Calculated properties

Formula  Space group  Case  Theory  Remark  Result
lanthanum palladium nickel antimonide (La₂Pd₄NiSb₃)  P4̄m2  V_Pd⁰ (site 2 of 3), calculated in a cell of 30 atoms  HISS  -  density of electronic states g(E) within roughly 0.4 eV on either side of the Fermi level 0.434 states/eV per atom
intermetallic BaNi₄Au₈  I4/mmm  -  r²SCAN+rVV10  -  density of electronic states g(E) within roughly 0.4 eV on either side of the Fermi level 0.773 states/eV per atom
intermetallic FeCo₃Pd₃  Imm2  (010) surface, 7.1 Å slab  DFT (PBEsol)  -  E_surf 2.34 J/m^2
intermetallic LiZrRhPb  F4̄3m  -  PET-OMat-S (machine-learned potential)  -  shear modulus (VRH average) 51.26 GPa; VRH Young's modulus 133.4 GPa; single-crystal elastic constant C11 156.8 GPa; single-crystal elastic constant C12 89.48 GPa; single-crystal elastic constant C44 67.92 GPa; Poisson's ratio (Voigt–Reuss–Hill average) 0.301
magnesium lanthanum oxide (MgLa₃O)  Pm3̄m  V_La⁰, supercell size: 40 atoms, reference: pure elements  DFT (PBEsol)  doubtful  defect formation enthalpy ΔHf 1.88 eV
intermetallic CaLaNiCu  Amm2  (110) surface, 7.1 Å slab  DFT-LDA  -  calculated bandgap energy 0.00 eV
indium gallium selenide (InGaSe₂)  Pmm2  Cd_Ga (site 2 of 2), 1 of 8 replaced  MACE-MPA-0+D3(BJ) (machine-learned potential)  -  substitutional energy 0.63 eV
KInO2  R-3m  neutral K vacancy, 28-atom cell, from the pure elements  HSE06 hybrid DFT  doubtful: it includes the strain energy of another functional's geometry  defect formation enthalpy ΔHf 3.92 eV
AuCu2Sn  Amm2  Li substituting for Cu (site 2 of 3), 25% Li  r2SCAN meta-GGA  -  cell parameter a 4.435 Å; lattice constant b 5.942 Å; cell parameter along the c axis 9.751 Å; ⟨dNN⟩ (dopant site, 12-fold coordination) 2.817 Å; relative variation of the volume per atom 0.143 %
Na2LiRhH6  Fm-3m  -  r2SCAN meta-GGA  -  cell parameter a 7.187 Å
intermetallic Pt₃In₂  P6₃/mmc  Ca_Pt, 1 of 24 replaced  r²SCAN+SOC  -  density of electronic states g(E) within roughly 0.4 eV on either side of the Fermi level 0.279 states/eV per atom
intermetallic HfTiCu  P4/nmm  (110) surface, 8.6 Å slab  r²SCAN+rVV10  -  calculated bandgap energy 0.00 eV